Simulation summary

A neutral vacant O site (Va(O)) (site 9 of 9) in La5YO9 (space group Cm) (vs. pure elements, 30 atoms/cell) was studied in revPBE (remark: doubtful: it includes the strain energy of another functional's geometry), where its formation energy equals 6.32 eV.

Within SevenNet-l3i5 (machine-learned potential), a neutral F interstitial in Zr3Si3N8 (space group R3) (28-atom cell, from the pure elements) is found to have a formation energy of -2.00 eV.

A neutral vacant Al site (Va(Al)) (site 3 of 3) in InGa2Al3N6 (space group Cm) (vs. pure elements, 36 atoms/cell) was studied in DFT (r2SCAN), where its formation energy equals 9.41 eV.

Within DFT (LDA), a neutral vacant W site (Va(W)) (site 2 of 3) in W3MoS4Te4 (space group P3m1) (vs. pure elements, 36 atoms/cell) (remark: doubtful: it includes the strain energy of another functional's geometry) is found to have a formation energy of 3.47 eV.

Neutral S on the W site (S(W)) (site 3 of 3) in W2S3Te (space group Imm2) (vs. pure elements, 24 atoms/cell) was studied in PET-OMAD-S (machine-learned potential) (remark: doubtful: it includes the strain energy of another functional's geometry), where its formation energy equals 5.01 eV.

Within DFT-PBEsol, a neutral interstitial O atom (O(i)) in 6H-SiC (supercell of 48 atoms, under silicon-rich conditions) is found to have a formation energy of 0.88 eV.

Within DFT-PBEsol, a neutral Sn-on-Hf antisite in Hf2Sn2S7Se (space group Cm) (24-atom cell, from the pure elements) is found to have a formation energy of 3.24 eV.

Within PET-MAD-S 1.6 (machine-learned potential), the neutral Ti self-interstitial (Ti(i)) in HfTiSi2 (space group Pmc21) (vs. pure elements, 32 atoms/cell) is found to have a formation energy of 4.42 eV.

A neutral interstitial H atom (H(i)) in Bi2Sb2Se3Te3 (space group Cm) (vs. pure elements, 30 atoms/cell) was studied in PBE+D3(BJ), where its formation energy equals 1.20 eV.

A neutral interstitial Li atom (Li(i)) in Ba2ZrTiO6 (space group Cm) (vs. pure elements, 30 atoms/cell) was studied in r²SCAN+rVV10, where its formation energy equals 1.16 eV.

Within PET-OMat-S (machine-learned potential), a neutral interstitial H atom (H(i)) in wurtzite AlAs (supercell of 36 atoms, under aluminum-rich conditions) is found to have a formation energy of 1.28 eV.

A neutral vacant Hf site (Va(Hf)) in HfTi4N5 (space group R-3m) (vs. pure elements, 40 atoms/cell) was studied in PET-MAD-S 1.6 (machine-learned potential), where its formation energy equals 2.12 eV.

Neutral Si on the Ge site (Si(Ge)) in GeSi2O6 (space group C2) (vs. pure elements, 36 atoms/cell) was studied in SevenNet-l3i5 (machine-learned potential), where its formation energy equals -3.58 eV.

A neutral vacant O site (Va(O)) (site 2 of 6) in Hf3ZrO8 (space group Pmm2) (vs. pure elements, 24 atoms/cell) was studied in DFT (LDA) (remark: doubtful: it includes the strain energy of another functional's geometry), where its formation energy equals 7.23 eV.

Within PET-OMat-S (machine-learned potential), a neutral vacant Au site (Va(Au)) in LaAu2 (space group Imma) (supercell of 24 atoms, under lanthanum-rich conditions) is found to have a formation energy of -0.03 eV.

Within DFT-PBE, neutral Ge on the Co site (Ge(Co)) (4-fold site) in Ti4Co7Ge6 (space group Im-3m) (vs. pure elements, 34 atoms/cell) (remark: doubtful: it includes the strain energy of another functional's geometry) is found to have a formation energy of 2.00 eV.

Within DFT-PBEsol, the neutral N self-interstitial (N(i)) in Re2N (space group P63/mmc) (supercell of 24 atoms, under nitrogen-rich conditions) is found to have a formation energy of 2.59 eV.

Within DFT-PBEsol, a neutral vacant Te site (Va(Te)) (next to 3 Cd and 1 Zn) in CdZnTe2 (space group P3m1) (vs. pure elements, 36 atoms/cell) (remark: doubtful) is found to have a formation energy of 2.04 eV.

Within DFT (LDA), a neutral Ge vacancy (site 1 of 3) in Ge3Si3N8 (space group Pm) (28-atom cell, from the pure elements) (remark: doubtful: it includes the strain energy of another functional's geometry) is found to have a formation energy of 9.16 eV.

A neutral interstitial Li atom (Li(i)) in cubic Ag2O (supercell of 24 atoms, under silver-rich conditions) was studied in DFT (r2SCAN) (remark: doubtful: it includes the strain energy of another functional's geometry), where its formation energy equals -1.20 eV.

Within MACE-MPA-0 (machine-learned potential), a neutral Cd-on-Mg antisite in Mg3CdTe4 (space group P-43m) (32-atom cell, from the pure elements) is found to have a formation energy of 0.83 eV.

Within DFT (LDA), the neutral Sb self-interstitial (Sb(i)) in Sb4SeTe5 (space group P-1) (vs. pure elements, 30 atoms/cell) (remark: doubtful: it includes the strain energy of another functional's geometry) is found to have a formation energy of 1.85 eV.

A neutral vacant Ta site (Va(Ta)) in TaSiC2 (space group R3m) (vs. pure elements, 28 atoms/cell) was studied in DFT (r2SCAN), where its formation energy equals 3.39 eV.

A neutral Bi vacancy (site 3 of 8) in Bi4Se3Te3 (space group Pm) (40-atom cell, from the pure elements) was studied in MACE-MPA-0+D3(BJ) (machine-learned potential), where its formation energy equals 2.20 eV.

A neutral Mo vacancy in MoSeTe (space group P63mc) (24-atom cell, from the pure elements) was studied in rev-vdW-DF2, where its formation energy equals 3.67 eV.

Within DFT-PBE, a neutral H interstitial in Nb2AlC MAX phase (space group P63/mmc) (32-atom cell, from the pure elements) is found to have a formation energy of 0.16 eV.

Within revPBE, a neutral vacant Al site (Va(Al)) (site 1 of 4) in ZnAl6SiN8 (space group Pm) (vs. pure elements, 32 atoms/cell) (remark: doubtful: it includes the strain energy of another functional's geometry) is found to have a formation energy of 8.58 eV.

Within rev-vdW-DF2, a neutral vacant Sb site (Va(Sb)) in SnSb2Te4 (space group R-3m) (vs. pure elements, 28 atoms/cell) is found to have a formation energy of 1.31 eV.

Within DFT-PBE, the neutral Mg self-interstitial (Mg(i)) in wurtzite MgO (supercell of 36 atoms, under magnesium-rich conditions) (remark: doubtful: it includes the strain energy of another functional's geometry) is found to have a formation energy of 5.20 eV.

Within DFT-PBE, a neutral vacant F site (Va(F)) (2-fold site) in MgHgF4 (space group Cmmm) (24-atom supercell at -0.8% (100) epitaxial strain ({110} in tetragonal indexing), pure-element chemical potentials) is found to have a formation energy of 3.45 eV.

Neutral S on the Mg site (S(Mg)) (site 3 of 3) in Mg6ZnS7 (space group R-3m) (vs. pure elements, 42 atoms/cell) was studied in DFT (LDA) (remark: doubtful: it includes the strain energy of another functional's geometry), where its formation energy equals 5.27 eV.

Within DFT (LDA), neutral C on the Si site (C(Si)) (site 3 of 4) in SnSi4C5 (space group R3m) (vs. pure elements, 40 atoms/cell) (remark: doubtful: it includes the strain energy of another functional's geometry) is found to have a formation energy of 4.46 eV.